Calculated properties

AgScP2Se6 (space group #163), N substitutional on Se, in the growth that favours it most by r2SCAN+rVV10 with HSE06 band edges => formation energy in the 0 charge state with the Fermi level at the valence band maximum 2.38 eV, formation energy in the -1 charge state with the Fermi level at the valence band maximum 2.52 eV
silver carbonate (space group #11), Li substitutional on Ag, in equilibrium with the phases into which the crystal would decompose by r2SCAN with HSE06 band edges => formation energy in the 0 charge state with the Fermi level at the valence band maximum 0.41 eV
sodium lutetium sulfide (space group #166), Ni substitutional on Lu, in the growth that favours it most by r2SCAN with HSE06 band edges => formation energy in the +1 charge state with the Fermi level at the valence band maximum 0.55 eV, formation energy in the 0 charge state with the Fermi level at the valence band maximum 1.25 eV, formation energy in the -1 charge state with the Fermi level at the valence band maximum 2.20 eV, formation energy in the -2 charge state with the Fermi level at the valence band maximum 5.16 eV, formation energy in the -3 charge state with the Fermi level at the valence band maximum 8.55 eV
K3P6N11 (space group #213), Si substitutional on N, site 12d at 0.12 0.2 0.45, in equilibrium with the phases into which the crystal would decompose by r2SCAN with HSE06 band edges => formation energy in the +3 charge state with the Fermi level at the valence band maximum 3.51 eV, formation energy in the +2 charge state with the Fermi level at the valence band maximum 3.47 eV, formation energy in the +1 charge state with the Fermi level at the valence band maximum 3.74 eV, formation energy in the 0 charge state with the Fermi level at the valence band maximum 4.82 eV, formation energy in the -1 charge state with the Fermi level at the valence band maximum 7.62 eV